[r²SCAN+D3(BJ)-ATM+SOC] HfTaNb (space group P3m1), Zr substituting for Nb, 1 in 9: density of states N(E) averaged over approximately EF ± 0.4 eV = 1.196 states/eV per atom
[WC] PdAu9Ag2 (space group #123), V_Au^0 center (site 3 of 4), 24-atom cell: density of states N(E) averaged over approximately EF ± 0.4 eV = 0.306 states/eV per atom
[SOGGA] Au2CuSn (space group #160): density of states N(E) averaged over approximately EF ± 0.4 eV = 0.339 states/eV per atom
[hybrid DFT (HSE06)] Y2PdAg (space group #123), V_Y^0 center, 32-atom cell: density of states N(E) averaged over approximately EF ± 0.4 eV = 0.590 states/eV per atom
[DFT (r2SCAN)] V5Sb4 (space group #87): density of states N(E) averaged over approximately EF ± 0.4 eV = 0.686 states/eV per atom
[DFT (r2SCAN)] Y2Fe2CSi2 (space group C2/m), neutral Fe vacancy, 28-atom cell: density of states N(E) averaged over approximately EF ± 0.4 eV = 0.486 states/eV per atom
[HSEsol] B11 TiAg (space group P4/nmm), Ni substituting for Ag, 6.25% Ni: density of states N(E) averaged over approximately EF ± 0.4 eV = 0.300 states/eV per atom
[DFT (LDA)] TiNbZn4 (space group #216), Ti_Zn^0 center, 24-atom cell: density of states N(E) averaged over approximately EF ± 0.4 eV = 0.959 states/eV per atom
[hybrid DFT (HSE06)] Ca2RuPt3Si4 (space group P-4m2), neutral Ca-on-Si antisite (site 2 of 3), 40-atom cell: density of states N(E) averaged over approximately EF ± 0.4 eV = 0.285 states/eV per atom
[r²SCAN+SOC] HfTi3Mo4C8 (space group #2), Si_C center (site 2 of 3), 1 in 24: density of states N(E) averaged over approximately EF ± 0.4 eV = 0.300 states/eV per atom
[r²SCAN+SOC] Sr2Pt3AuGa4 (space group #21): density of states N(E) averaged over approximately EF ± 0.4 eV = 0.460 states/eV per atom
[DFT (PBEsol)] NbFePd14 (space group P4/mmm), Au substituting for Pd (site 4 of 5), 1 in 28: density of states N(E) averaged over approximately EF ± 0.4 eV = 1.034 states/eV per atom, electron spin polarization in an energy window around EF = -9.18 %, total spin magnetic moment of the cell = 8.326 μ_B, highest spin moment of any atom = 3.305 μ_B